First-principles data

ordered Sr₀.₅Ca₁.₅Zn (space group No. 99) / PBEsol+U+SOC / density of electronic states g(E) within roughly 0.2 eV on either side of the Fermi level 0.780 states/eV per atom
SrCu₂P (space group No. 119) / r2SCAN meta-GGA / density of electronic states g(E) within roughly 0.2 eV on either side of the Fermi level 0.466 states/eV per atom / average v_F 4.015 10⁵ m/s / direction-averaged Drude plasma frequency 3.442 eV / bare in-plane plasma frequency ω_p,ab 3.070 eV / ħω_p,c 4.087 eV / bulk resistivity × MFP, directional mean 18.10 10⁻¹⁶ Ω m²
VPd (space group No. 51) / r2SCAN meta-GGA / density of electronic states g(E) within roughly 0.2 eV on either side of the Fermi level 1.190 states/eV per atom / average v_F 2.893 10⁵ m/s
ditantalum boride (space group No. 160) / HSE12s / density of electronic states g(E) within roughly 0.2 eV on either side of the Fermi level 0.468 states/eV per atom
MgPd3Au2 (space group P-3m1), on the lattice of MgPd3Cu2 / HSEsol / density of electronic states g(E) within roughly 0.2 eV on either side of the Fermi level 0.142 states/eV per atom
nickel monoboride (space group No. 62) / WC / density of electronic states g(E) within roughly 0.2 eV on either side of the Fermi level 0.412 states/eV per atom
Sr2ZnAl7 (space group P-4m2) / r2SCAN meta-GGA / density of electronic states g(E) within roughly 0.2 eV on either side of the Fermi level 0.214 states/eV per atom
Cu7Al (space group P-6m2) / DFT (PBEsol) (remark: doubtful) / density of electronic states g(E) within roughly 0.2 eV on either side of the Fermi level 0.242 states/eV per atom